Simulation summary

| compound | space group | functional | bulk modulus [GPa] |
|---|---|---|---|
| Zn₂Si₂P₃Sb | C2 | DFT (r2SCAN) | 81 |
| AgAl₆ | R3̄m | EAM (force field) | 85 |
| Co₃CuAl₄ | P4/mmm | MACE-MPA-0 (machine-learned potential) | 172 |
| Mn2Fe5 | P-1 | PET-OMat-S (machine-learned potential) | 182 |
| Y₂TeS | R3m | DFT-PBEsol | 83 |
| MgHg₂S₃ | Cmc2₁ | DFT-PBEsol | 59 |
| Ba₅Sr₃Ca₂Zn₂ | Imm2 | DFT-PBEsol | 14 |
| tungsten sulfide selenide (WSeS) | Cm | MACE-MPA-0+D3(BJ) (machine-learned potential) | 60 |